Computed values

Task: estimate the HSE06 ΔSCF on r2SCAN+rVV10 geometries result for a surface Hf atom (bonded to 5 O and N, and to S of the adsorbate; 1.3 Å below the adsorbate-free surface's top heavy atom) beside intact adsorbed H2S on aminated m-HfO2(001) surface with bridging NH2 and bridging OH coverages of 3.8 and 3.8 nm⁻², respectively (adsorbate coverage of 0.95 per nm²) (remark: its lab check passed, but had no case like this; the surface is metastable, as it has a lower form; its calibration, in a metal, may not carry over; less sure for a transition metal in a compound).
Answer: core-level Hf 4f7/2 binding energy (from the vacuum level of the adsorbate-free surface, calibrated to one measured line) 20.58 eV